ReF2⁺ formation from gas-phase ReF3 (e⁻ + ReF3 → ReF2⁺ + F + 2e⁻)
functional: PBE0-D3(BJ)//ωB97X-D3(BJ)
remark: not checked against measurements
minimum energy thermochemically required for the reaction at 0 K: 13.64 eV

Σ3 (771)//(113) asymmetric [1-10] tilt grain boundary in cubic diamond Si
functional: HSE06 hybrid DFT
remark: not checked against measurements; may not be converged
work of separation: 2.90 J/m^2

acid dissociation [GeF2(OH)2(H2O)2] ⇌ [GeF2(OH)3]⁻ + H2O + H⁺ in aqueous solution
functional: ωB97M-V/C-PCM//B3LYP-D4 with no outer waters and a literature proton hydration energy
remark: the same calculation in ωB97M-V/SMD missed its lab check
pK_a at 25 °C: -6.8

scandium trialuminide [Pm-3m], Au diffusion by exchange with a vacancy, Al-site substitutional–vacancy pair, vacancy also on the Al site
functional: optB86b-vdW on r2SCAN geometries
remark: the same calculation in r2SCAN missed its lab check
activation energy of diffusion at a fixed vacancy concentration: 1.15 eV

an isolated pair of neutral Tc atoms, lowest electronic state found, the interaction energy over the bare nuclei's repulsion
functional: scalar-relativistic r2SCAN
remark: not checked against measurements
screening function at r = 0.3 Å: 0.123
screening function at r = 0.35 Å: 0.0982
screening function at r = 0.4 Å: 0.0787
screening function at r = 0.45 Å: 0.0622
screening function at r = 0.5 Å: 0.0501
screening function at r = 0.6 Å: 0.0341

TiN(111), with a full layer of O in the places of the next N, and H on one O in three, reaction O-H* + HfCp(NMe2)3 → O-Hf(C5H5)(NMe2)2* + HNMe2 (with further changes of bonds; HfCp(NMe2)3 = (cyclopentadienyl)tris(dimethylamido)hafnium), 0.93 nm² cell, gas at 10 Pa
functional: transition-state theory on r2SCAN+rVV10
remark: this method missed its lab check on sticking probabilities; an upper limit; no saddle was found
log10 of the reactive sticking coefficient at 250 °C: 0.0

wurtzite-type AlN with indium on 8.33% of the cation sites, segregated to every second (0001) plane, stress-free Al44In4N48 supercell, lowest-barrier unconstrained polarization reversal pathway found in 48 f.u.
functional: HSE06 on r2SCAN+rVV10 geometries
theoretical E_g (at the transition state): 4.43 eV

amorphous HfO2 with 6.7×10¹⁴ OH/cm², reaction O-H* + Ru(tmm)(CO)3 → O-Ru(CO)3(tmm·H)* (Ru(tmm)(CO)3 = tricarbonyl(trimethylenemethane)ruthenium) at a full inhibitor layer of trimethoxy(propyl)silane (bound by Si(nPr)(OMe)3 + H* → SiC5H13O2* + CH4O; 2.5 per nm²), less one molecule per cell,, surface cell area 1.19 nm²
functional: optB88-vdW//r2SCAN+rVV10
remark: not checked against measurements; one patch of a glass that a learned potential made; other bonds change too
reaction energy from the separated reactants to the adsorbed products: -1.06 eV

amorphous In-Ga-Zn oxide (In:Ga:Zn = 2:1:2), O atom (neighbours Ga at 1.85 Å (which has 4 O), Ga at 1.87 Å (4 O), Zn at 2.09 Å (3 O); 3.16 Å from the defect) at an O vacancy (charge 0; the missing O was bonded to 1 In, 1 Ga and 2 Zn; nearest metals Zn at 1.6 Å, Ga at 1.8 Å, Zn at 1.8 Å, In at 2.9 Å and Zn at 3.4 Å)
functional: LAK on r2SCAN geometries
remark: such values missed their lab check; a learned potential made the glass
¹⁷O C_Q: 4.85 MHz
quadrupolar asymmetry parameter η_Q: 0.19

free-standing (110) slab of cubic (Fm-3m) ZrO2 with 8 cation layers, zero adsorbate coverage
functional: PBEsol on r2SCAN+rVV10 geometries
remark: not checked against measurements; the film left that phase as it relaxed, and what it became depends on the search
surface excess energy per unit area relative to the parent crystal, averaged over both sides: 1.195 J/m^2
excess energy over the monoclinic bulk crystal (space group P21/c): 483.6 meV per cation
abs(E_vac(top face) − E_vac(bottom face)): 0.00 eV

C at the asymmetric 61.9° grain boundary (1 -5 5)/(-7 -1 1) (Σ17) in bcc Mo, lowest configuration found in the search, areal density 1.41 solute atoms/nm²
functional: RPBE
remark: not checked against measurements
segregation energy from its most stable site in bulk Mo, mean per solute atom (negative if bound): -2.21 eV

surface reaction AlH3Cl(ads) + RuCl3(ads) → RuHCl3(ads) + AlH2Cl(ads) on Ru(0001)
functional: harmonic transition-state theory on optB88-vdW//rev-vdW-DF2
remark: the same calculation in rev-vdW-DF2 missed its lab check on barriers; only an estimate, as no saddle converged
log10 k_fwd (s⁻¹ per site, unit coverages) at 200 °C: 6.0
log10 k_fwd (s⁻¹ per site, unit coverages) at 300 °C: 7.1
log10 k_fwd (s⁻¹ per site, unit coverages) at 400 °C: 7.8
base-10 logarithm of the per-site reverse rate constant in s⁻¹ at 300 °C and unit coverages: 6.3

OH-covered amorphous SiO2 (4.1 nm⁻²), etch step (*O)3Si(OH) + HF(g) + H2O(g) → (*O)2SiF(OH) + *OH + H2O(g) (HF breaking the Si-O back bond, with H2O as the proton's relay), site with one Si atom initially bonded to four O atoms (1.59, 1.61, 1.64, 1.65 Å), 1.45 nm² surface cell
functional: transition-state theory on HSE06-D3(BJ)//r2SCAN+rVV10
remark: r2SCAN+rVV10 missed its lab check on barriers; one patch of a glass that a learned potential made; one site of one small amorphous model; the surface is metastable, as it has a lower form
log10 k (k in s⁻¹) at 25 °C, starting from the adsorbed state: -7.6
log10 k (k in s⁻¹) at 250 °C, starting from the adsorbed state: 0.4
log10 k (k in s⁻¹) at 600 °C, starting from the adsorbed state: 4.7

Ti3AlC(001)/a-HfO2/Ti3AlC(001) MIM structure, Si on Hf's site (3.2 Å into the amorphous HfO2 from the electrode's outer plane; nearest its centre are Si at 0.0 Å, O at 1.6 Å and O at 1.6 Å) in a stack
functional: PBEsol on r2SCAN geometries
remark: atoms' shifts narrowly missed their lab check; one small model of the interface; the stack's own moments are left out
initial-state O 1s BE with the defect minus that without it, for one atom 3.0 Å from the defect center: 0.19 eV
initial-state Hf 4f BE with the defect minus that without it, for one atom 3.1 Å from the defect center: 0.24 eV
initial-state ΔBE(O 1s) due to the defect (avg. of 2 atoms, 3.3 Å from defect center): 0.16 eV
initial-state Hf 4f BE with the defect minus that without it, for one atom 3.4 Å from the defect center: 0.02 eV
initial-state O 1s BE with the defect minus that without it, for one atom 3.4 Å from the defect center: -0.59 eV
initial-state Hf 4f BE with the defect minus that without it, for one atom 3.5 Å from the defect center: 0.41 eV

InGaZnO4 in the amorphous state, Zn atom (neighbours O at 1.91, 1.92, 1.96 and 2.14 Å; nearest metal In at 3.03 Å), defect-free, melt-quenched sample 1
functional: r2SCAN ΔSCF
remark: not checked against measurements; a learned potential made the glass
Zn 2p core-level binding energy shift relative to the Zn average in the defect-free film: 0.46 eV

the reaction MoOBr4* → MoBr4* + O* on Si-terminated hexagonal MoSi2(10-11)
functional: optB88-vdW//rev-vdW-DF2
remark: the same calculation in rev-vdW-DF2 missed its lab check; only an estimate, as no saddle converged; further bonds break past the saddle
transition-state level on the energy profile, with the gas-phase reactant as zero: -2.98 eV

B-substituted InAs (F-43m, 3.12% B occupancy on the In site, 5.6×10²⁰ cm⁻³), periodic impurity array (q = 0), undoped r2SCAN+rVV10 latt. params., w/o SOC
functional: r2SCAN meta-GGA
remark: not checked against measurements
conduction-band velocity normalised to the undoped value, after correction for supercell folding, at the energy to which one electron per dopant would fill the band: 0.94
conduction-band spectral weight after unfolding, at the energy one electron per impurity atom would reach: 75 %
B-projected weight of the conduction band at the E_F expected for one electron per dopant: 1.9 %
conduction-band character from the original atom on the dopant site before substitution, at the one-electron-per-dopant Fermi level: 2.0 %

gallium arsenide, N at the As position complexed with a Ga vacancy defect (NAs–VGa), charge -1, spin 1, about Cs symmetry, nucleus: As with 3 Ga at 2.44 to 2.47 Å, 3.61 Å from the atom with the most spin
functional: HSE06 hybrid DFT
C_Q(⁷⁵As): 54.6 MHz
electric field gradient asymmetry parameter: 0.35
site spin magnetisation (Voronoi-cell integration): 0.290 electrons
s-orbital spin population in the atom's PAW sphere: 0.026 electrons
p-orbital spin population in the atom's PAW sphere: 0.143 electrons
d-projected spin magnetization within the atom's PAW sphere: 0.001 electrons

reaction Cu(hfac)2* → Cu(hfac)* + hfac* on Al-terminated θ-CuAl2(001) precovered with 3.8 CH3 per nm², 1.83 nm² cell, hfac: hexafluoroacetylacetonate
functional: r2SCAN+rVV10//rev-vdW-DF2
remark: the same calculation in rev-vdW-DF2 missed its lab check on clean surfaces' barriers; the saddle has no imaginary mode on a rigid slab; the surface itself rearranges; the search may have missed a lower arrangement of the layer; it binds differently on the clean surface
difference in gas-referenced transition-state energy between the covered and clean surfaces (covered − clean): -0.15 eV

gaseous AsH2Ph, name: phenylarsine
functional: r2SCAN-D4//ωB97X-D3(BJ)
remark: not checked against measurements
ionization energy without geometry relaxation: 8.96 eV
adiabatic ionisation potential (AIP): 8.25 eV

an isolated pair of neutral Y and W atoms, lowest electronic state found, spin-unrestricted
functional: scalar-relativistic r2SCAN
excess of α over β electrons at an interatomic distance of 0.35 Å: 3
excess of α over β electrons at an interatomic distance of 0.4 Å: 1
excess of α over β electrons at an interatomic distance of 0.45 Å: 1
excess of α over β electrons at an interatomic distance of 0.5 Å: 1
excess of α over β electrons at an interatomic distance of 0.6 Å: 1
excess of α over β electrons at an interatomic distance of 0.7 Å: 1

Al(110) + 4.4 F/nm² (adsorbed on the bare surface), reaction F(g) → F(surface), 0.90 nm² supercell
functional: RPBE//r2SCAN+rVV10
remark: r2SCAN+rVV10 missed its lab check; a rebuilt layer, which a real surface needn't reach
coverage-averaged reaction energy, 0 → this coverage: -5.25 eV

zinc blende Ga0.75Sc0.25N doped with 16.7% Lu on the cation sites, σ = 0, single SQS configuration, Ga28Sc12Lu8N48
functional: HSE06 on r2SCAN+rVV10 geometries
remark: this method missed its lab check
theoretical E_g (counting any defect levels): 3.47 eV

gaseous Ta(NtBu)(NH2)3⁻, doublet, anion of: triamido(tert-butylimido)tantalum
functional: ωB97X-D3(BJ)
remark: the ion is at best metastable
energy of zero-point vibrations: 5.420 eV